Calculated properties

Within DFT (LDA), In2Ga2BAs5 (I-4m2) (remark: without LO-TO splitting) is found to have a highest zone-center phonon frequency of 530 cm⁻¹.
manganese hexafluorotitanate (MnTiF6) (Fm-3m, cubic) (-1% uniaxial strain along [111]) was studied in MACE-MPA-0 (machine-learned potential) (remark: without LO-TO splitting), where its highest zone-center phonon frequency equals 630 cm⁻¹.
Within DFT (PBEsol), RhAg (Pm-3m, cubic) (remark: without LO-TO splitting) is found to have a highest zone-center phonon frequency of 216 cm⁻¹.
Within PET-OMat-S+D3(BJ) (machine-learned potential), α-Bi2SeO5 (Aem2) (+0.8% biaxial strain in the (100) plane) (remark: without LO-TO splitting) is found to have a highest zone-center phonon frequency of 775 cm⁻¹.
Ruddlesden-Popper Sr3Fe2O6 was studied in DFT (PBEsol) (remark: not the ground state; without LO-TO splitting), where its highest zone-center phonon frequency equals 561 cm⁻¹.
Within SevenNet-0 (machine-learned potential), ordered CuIn0.5Ga0.5SeS (Fmm2, orthorhombic) (-2.25% uniaxial strain along [010], other dimensions held) (remark: without LO-TO splitting) is found to have a highest zone-center phonon frequency of 290 cm⁻¹.
AgCu2AsTe4 (I-42m, tetragonal) (+0.8% biaxial strain in the (001) plane) was studied in PET-OMAD-S (machine-learned potential) (remark: without LO-TO splitting), where its highest zone-center phonon frequency equals 196 cm⁻¹.
Within DFT (r2SCAN), GaAl2BN4 (I-4, tetragonal) (at 4 GPa) (remark: without LO-TO splitting) is found to have a highest zone-center phonon frequency of 826 cm⁻¹.